Y3RhO6 in R-3 by Meep, on r2SCAN with the gap of HSE06 → wire-grid extinction ratio at 193 nm 39.4 dB, wire-grid transmittance at 193 nm 20 %
K2TiHF7 in P21/m by r2SCAN+U+rVV10 → calculated band gap 5.64 eV
ZrFe3 in R-3m, (01-15) facet by r2SCAN → surface energy 2.44 J/m2
Ca3La in R-3m, without spin polarization by r2SCAN → calculated band gap 0.00 eV
YSc2O4 in Cmcm, (131) facet by r2SCAN → surface energy 1.29 J/m2
monoclinic InVO4 in C2/m by r2SCAN → electronic permittivity by r2SCAN 3.85
InCrCl6 in C2 by r2SCAN → density 3.04 g/cm³, energy above competing phases 7 meV/atom, cohesive energy 3.17 eV/atom
beta-Ga2Se3 in Cc by evGW0 from r2SCAN → least direct gap by evGW0 2.63 eV; vs experimental value: band gap 1.98 eV (β, 300 K, electrical)